Beryllium incorporated on the gallium sublattice (Be_Ga) in ZnInGaO4 (R3m, no. 160) (ordered structure, charge state -1, phonon-carrier scattering neglected, directionally averaged) was studied in HSE06 (partly with r2SCAN force constants) + T-matrix and Boltzmann transport (remark: the same calculation in r2SCAN missed its lab check on dopants that give free carriers; the defect's scattering is probably a little low; the real, disordered material conducts heat much less well), where its threshold defect concentration (lowering the lattice thermal conductivity at 300 K by 10%) equals 6.2e+19 cm⁻³.

InMe3 adsorbed on α-cristobalite SiO2(101) with 2.4 OSiMe3 and 2.4 OH per nm² (coverage 0.61 per nm², intact) was studied in RPA+rSE@PBEsol//r2SCAN+rVV10 (remark: not checked against measurements; distant slab atoms move, so it may depend on the cell's size; one of several forms of this termination), where its adsorption energy (negative if bound) equals -0.67 eV.

Within transition-state theory on optB88-vdW//r2SCAN+rVV10, the reaction Ru(EtCp)2 → C14H17Ru* + H* (by C-H scission; Ru(EtCp)2 = bis(ethylcyclopentadienyl)ruthenium) at a full inhibitor layer of 1,2-ethanedithiol (bound by ethanedithiol → C2H5S2* + ½ H2; 3.2 per nm²) on bare Ru(0001) (1.57 nm² cell, gas at 10 Pa) (remark: not checked against measurements; assumes that the H is carried off; other bonds change too; the inhibitors move aside, over an unknown barrier; with estimated vibrations) is found to have a log10 of the net rate per site in s⁻¹, ignoring competing reactions (150 °C) of -2.6, a log10 of the net rate per site in s⁻¹, ignoring competing reactions (250 °C) of -2.4 and a log10 of the net rate per site in s⁻¹, ignoring competing reactions (350 °C) of -2.2.

The adsorbed product of the step O-H* + Hf(NEtMe)4 → O-Hf(NEtMe)3* + HNEtMe on OH-terminated m-HfO2(001) (7.6 bridging OH nm⁻²) (adsorption density 0.95 nm⁻²) was studied in r2SCAN on r2SCAN+rVV10 geometries (remark: the product may have lower forms), where its shift of the vacuum level by the adsorbate (relative to the adsorbate-free surface) equals -0.52 eV.

AlMe3 adsorbed on fluorinated bixbyite In2O3(111), with 3.4 bridging F per nm² (non-dissociative adsorption, θ = 0.56 nm⁻²) was studied in ωB97M-V//r2SCAN+rVV10 (remark: not checked against measurements; counts from the monomer, though the vapour can be largely dimers; at best metastable, as a reacted form is lower in r2SCAN+rVV10), where its adsorption energy (negative if bound) equals -2.06 eV.